Formula & Space group & System & Functional & Result \\
\hline
Sc2C3N6 & C2/m & - & PET-MAD-S 1.6 (machine-learned potential) & lowest zone-center optical phonon frequency (negative if imaginary) 150.4 cm⁻¹; average lattice thermal conductivity at 300 K 6.115 W/(m·K); isotopically pure lattice thermal conductivity κ_pure at 300 K, averaged over x, y and z 6.118 W/(m·K) \\
triclinic Sc3CuO6 (scandium copper oxide) & P-1 & ε_biax = +3% in the (010) plane & r²SCAN & lowest zone-center optical phonon frequency (negative if imaginary) 154.1 cm⁻¹ \\
cubic intermetallic HfMoV4 & F-43m & - & PET-OMat-S (machine-learned potential) & lowest zone-center optical phonon frequency (negative if imaginary) 158.2 cm⁻¹ \\
rhombohedral intermetallic Au2InSn & R3m & - & PET-OMAD-S (machine-learned potential) & lowest zone-center optical phonon frequency (negative if imaginary) 62.91 cm⁻¹ \\
K2NiF4-type Ca2SiO4 & I4/mmm & +2% biaxial strain in the (100) plane & optB86b-vdW & lowest zone-center optical phonon frequency (negative if imaginary) 187.9 cm⁻¹ \\
BeHg2Zn2Se5 & I-4m2 & +2.4% uniaxial strain along [100] & PBEsol & lowest zone-center optical phonon frequency (negative if imaginary) 24.72 cm⁻¹ \\
rhombohedral intermetallic SrPtCuZn & R3m & [1-100] axis strained uniaxially by +2.4% & PBEsol & lowest zone-center optical phonon frequency (negative if imaginary) 66.09 cm⁻¹ \\
orthorhombic Zn4Te3Se & Amm2 & - & BEEF-vdW & lowest zone-center optical phonon frequency (negative if imaginary) -25.28 cm⁻¹ \\
rhombohedral K4HgSb2 (potassium mercury antimonide) & R-3m & - & PBEsol & lowest zone-center optical phonon frequency (negative if imaginary) 23.21 cm⁻¹ \\
pyrochlore-type In2Si2O7 & - & - & r²SCAN & lowest zone-center optical phonon frequency (negative if imaginary) 49.76 cm⁻¹ \\
tetragonal intermetallic MnFeZn4 & P4/mmm & [100] axis strained uniaxially by +1.6% & PET-OMat-S (machine-learned potential) & lowest zone-center optical phonon frequency (negative if imaginary) 72.29 cm⁻¹ \\
tetragonal CaMgSbH & P4/nmm & - & PET-OMAD-S (machine-learned potential) & lowest zone-center optical phonon frequency (negative if imaginary) 90.48 cm⁻¹ \\